Formula	Space group	System	Functional	Remark	Result
A15 V$_3$Ga	-	+1.5% isotropic strain within the (001) plane	GGA-PBEsol	without LO-TO splitting	highest optical phonon frequency at Γ 268 1/cm
V$_2$PdN	No. 194	at the lattice parameters of Ti$_2$PdN	LDA	-	computed bandgap energy 0.00 eV
Ga$_2$S$_2$Se	No. 44	-	r²SCAN	-	cell volume per atom 22.9 Å³ per atom
RuPtCoNi5	P4/mmm	-	LDA	-	magnetic moment per atom 0.42 μ_B/atom